First-principles data

tetragonal Ta3Mo3C4(110) surface [P4mm, tetragonal], film thickness 8.8 Å
functional: r2SCAN+SOC
remark: doubtful: it includes the strain energy of another functional's geometry
surface energy per unit area: 1.73 J/m^2

Rh2O3(II)-type indium oxide(010) surface, film thickness 5.5 Å
functional: LDA
remark: doubtful: it includes the strain energy of another functional's geometry
surface energy per unit area: 1.54 J/m^2

triclinic Rb2AgPS4(001) surface [P-1, triclinic], film thickness 10.1 Å
functional: r²SCAN
surface energy per unit area: 0.17 J/m^2

orthorhombic Na3Ca2BiO6(001) surface [Fddd, orthorhombic], film thickness 5.0 Å
functional: GGA-PBEsol
surface energy per unit area: 1.00 J/m^2